According to r²SCAN, a Zn atom (bonded to 3 O; to 4 O without the defect; 2.66 Å from the defect) at an O vacancy holding one H (charge +1; as H on metal; the missing O was bonded to 4 Zn; nearest metals Zn at 1.7 Å, Zn at 2.0 Å, Zn at 2.2 Å, Zn at 2.7 Å and Zn at 3.2 Å) in amorphous gallium zinc oxide with an atomic Ga:Zn ratio of 1:2 (remark: not checked against measurements; a learned potential made the glass; without the cell's charged background, about 0.2 eV higher per unit of positive charge; with the core hole its sign may differ) has an initial-state ΔBE(Zn 1s) vs. the Zn mean in the defect-free film of 0.84 eV and an initial-state Zn 1s core-level shift (CLS) from the same atom's binding energy in the pristine structure of 0.65 eV. At the r²SCAN level, a Zn atom (bonded to 4 O; 3.70 Å from the defect) at an O vacancy holding one H (charge +1; as H on metal; the missing O was bonded to 1 Ga and 2 Zn; nearest metals Ga at 1.8 Å, Zn at 2.1 Å, Zn at 2.8 Å, Zn at 3.2 Å and Zn at 3.3 Å) in amorphous oxide with a metal composition of In:Ga:Zn = 1:1:4 (remark: not checked against measurements; a learned potential made the glass; without the cell's charged background, about 0.2 eV higher per unit of positive charge; with the core hole its sign may differ) shows an initial-state ΔBE(Zn 1s) vs. the Zn mean in the defect-free film of 0.03 eV and an initial-state Zn 1s core-level shift (CLS) from the same atom's binding energy in the pristine structure of 0.03 eV. According to r²SCAN, a Zn atom (bonded to 4 O; 3.09 Å from the defect) at interstitial H (charge -1; as H on metal; nearest metals Zn at 1.6 Å, Ga at 1.8 Å, Ga at 2.9 Å, Zn at 3.1 Å and Zn at 3.2 Å) in amorphous gallium zinc oxide with an atomic Ga:Zn ratio of 2:1 (remark: not checked against measurements; a learned potential made the glass; usually not the lowest form at this charge; without the cell's charged background, about 0.2 eV higher per unit of positive charge; with the core hole its sign may differ) has an initial-state ΔBE(Zn 1s) vs. the Zn mean in the defect-free film of -0.58 eV and an initial-state Zn 1s core-level shift (CLS) from the same atom's binding energy in the pristine structure of -0.04 eV. At the r²SCAN level, a Zn atom (bonded to 4 O; 2.91 Å from the defect) at interstitial H (charge +1; as a hydroxyl; nearest metals Zn at 2.2 Å, Zn at 2.4 Å, Zn at 2.4 Å, Zn at 2.7 Å and In at 2.7 Å) in amorphous In-Zn oxide (In:Zn = 1:5) (remark: not checked against measurements; a learned potential made the glass; includes a lasting rearrangement of the glass; without the cell's charged background, about 0.2 eV higher per unit of positive charge; with the core hole its sign may differ) shows an initial-state ΔBE(Zn 1s) vs. the Zn mean in the defect-free film of 0.26 eV and an initial-state Zn 1s core-level shift (CLS) from the same atom's binding energy in the pristine structure of 0.19 eV. According to r²SCAN, a Zn atom (bonded to 3 O and 1 H; to 4 O without the defect; 1.84 Å from the defect) at an O vacancy holding one H (charge -1; as H on metal; the missing O was bonded to 2 In and 2 Zn; nearest metals Zn at 1.7 Å, In at 1.8 Å, Zn at 2.0 Å, In at 2.4 Å and In at 3.5 Å) in amorphous oxide with a metal composition of In:Ga:Zn = 2:1:3 (remark: not checked against measurements; a learned potential made the glass; it may ionize in a larger cell; metals trap two of the electrons, and in HSE06 such forms are almost never as stable as charge +1; without the cell's charged background, about 0.2 eV higher per unit of positive charge; with the core hole its sign may differ) has an initial-state ΔBE(Zn 1s) vs. the Zn mean in the defect-free film of 0.48 eV and an initial-state Zn 1s core-level shift (CLS) from the same atom's binding energy in the pristine structure of 0.54 eV. At the r²SCAN level, a Zn atom (bonded to 4 O; 2.98 Å from the defect) at an O vacancy (charge +2; the missing O was bonded to 2 Ga and 1 Zn; nearest metals Ga at 2.1 Å, Zn at 2.6 Å, Zn at 3.0 Å, Ga at 3.3 Å and Zn at 3.4 Å) in amorphous gallium zinc oxide with an atomic Ga:Zn ratio of 1:5 (remark: not checked against measurements; a learned potential made the glass; without the cell's charged background, about 0.2 eV higher per unit of positive charge; with the core hole its sign may differ) shows an initial-state ΔBE(Zn 1s) vs. the Zn mean in the defect-free film of 0.23 eV and an initial-state Zn 1s core-level shift (CLS) from the same atom's binding energy in the pristine structure of 0.34 eV. According to r²SCAN, a Zn atom (bonded to 4 O; 3.79 Å from the defect) (the lower in shift of 2 such) at an O vacancy with one H 3.4 Å away (charge -1; as H on metal; the missing O was bonded to 4 Zn; the metals nearest to the vacant site are In at 1.8 Å, Zn at 1.9 Å, Zn at 1.9 Å, Zn at 2.7 Å and Zn at 3.1 Å) in amorphous In-Zn oxide (In:Zn = 1:3) (remark: not checked against measurements; a learned potential made the glass; it may ionize in a larger cell; metals trap two of the electrons, and in HSE06 such forms are almost never as stable as charge +1; without the cell's charged background, about 0.2 eV higher per unit of positive charge; with the core hole its sign may differ) has an initial-state ΔBE(Zn 1s) vs. the Zn mean in the defect-free film of -0.13 eV and an initial-state Zn 1s core-level shift (CLS) from the same atom's binding energy in the pristine structure of 0.00 eV. According to r²SCAN, a Zn atom (bonded to 4 O; 3.76 Å from the defect) at an O vacancy (charge +2; the missing O was bonded to 1 In and 3 Zn; nearest metals Zn at 1.8 Å, In at 2.5 Å, Zn at 2.5 Å, Zn at 2.6 Å and In at 3.3 Å) in amorphous indium zinc oxide with an atomic In:Zn ratio of 1:2 (remark: not checked against measurements; a learned potential made the glass; includes a lasting rearrangement of the glass; without the cell's charged background, about 0.2 eV higher per unit of positive charge; with the core hole its sign may differ) has an initial-state ΔBE(Zn 1s) vs. the Zn mean in the defect-free film of -0.31 eV and an initial-state Zn 1s core-level shift (CLS) from the same atom's binding energy in the pristine structure of -0.08 eV.